Computed values

Within rev-vdW-DF2, a lone Ga adatom on F/Si(111) with every first-layer Si atom bearing one F (remark: the same calculation in r2SCAN+rVV10 missed its lab check on metal adatoms; an idealized termination) is found to have an adsorption energy relative to the free atom (negative = bound) of -1.653 eV.
Within PBEsol, a single H adatom on monolayer 1T-HfSe2 (remark: not checked against measurements) is found to have an adsorption energy relative to the free atom (negative = bound) of -1.435 eV.
Within rev-vdW-DF2, an isolated Sb adatom on the clean (010) surface of NiSi (space group Pnma, shortest axis b) (remark: not checked against measurements; probably depends on the cell's size; the thin slab distorts; the surface is metastable, as it has a lower form) is found to have an adsorption energy relative to the free atom (negative = bound) of -3.832 eV.
a single Ga adatom on bare cubic TaN(100), distorted was studied in rev-vdW-DF2 (remark: the same calculation in r2SCAN+rVV10 missed its lab check on metal adatoms; a soft, vacancy-free slab, unlike the real crystal), where its adsorption energy relative to the free atom (negative = bound) equals -2.555 eV.